formula  space group  case  functional  remark  result
RuNiCu  #44  -  DFT (LDA)  -  N(E) within ~0.2 eV of EF 1.489 states/eV per atom; mean Fermi velocity ⟨vF⟩ 2.089 10⁵ m/s
La5Ag4Cu (101) surface  #123  14.5 Å film  DFT-PBEsol  -  N(E) within ~0.2 eV of EF 1.007 states/eV per atom
VNbO4  Pbcn  (010) surface, 5.7 Å film  DFT-PBEsol  -  N(E) within ~0.2 eV of EF 0.341 states/eV per atom; spin polarisation of the electronic states near the Fermi level 68.28 %; maximum local spin moment 1.234 Bohr magnetons
CoCuSn2  P-3m1  (10-10) surface, 6.9 Å film  DFT-r2SCAN  -  N(E) within ~0.2 eV of EF 0.592 states/eV per atom
TiIr8 (110) surface  #139  23.0 Å film  DFT-PBEsol  -  N(E) within ~0.2 eV of EF 1.100 states/eV per atom
Fe2Co3 (10-11) surface  #166  8.5 Å film  DFT-PBEsol  not the ground state  N(E) within ~0.2 eV of EF 1.096 states/eV per atom; spin polarisation of the electronic states near the Fermi level -55.02 %; maximum local spin moment 2.741 Bohr magnetons
Co3Si (101) surface  #140  8.0 Å film  DFT-r2SCAN  -  N(E) within ~0.2 eV of EF 0.667 states/eV per atom; spin polarisation of the electronic states near the Fermi level -36.56 %; maximum local spin moment 2.087 Bohr magnetons
SrCaZn2Si2  P-3m1  (11-20) surface, 6.3 Å film  DFT-PBEsol  -  N(E) within ~0.2 eV of EF 0.583 states/eV per atom